Calculated properties

## cubic copper (Fm$\bar{3}$m), (100) cleavage through a layer of substitutional Y on Cu sites, yttrium sheet concentration 3.92/nm², equivalent to 1 in every 4 primitive planar cells, neutral supercell, split at an interlayer distance of 1.79 Å
r2SCAN meta-GGA results
remark: not checked against measurements
change in the rigid work of separation per Y atom (from the pure crystal's): -0.74 eV
peak traction (in rigid separation): 19.3 GPa
relative change in the peak traction (from the pure crystal's): -18.2 %